First-principles data

MnMoO4 (space group Cmcm, orthorhombic)
functional: r2SCAN
B0: 59 GPa

KCu3Ni3In(P2O7)4 (space group P2, monoclinic)
functional: r2SCAN+U
B0: 121 GPa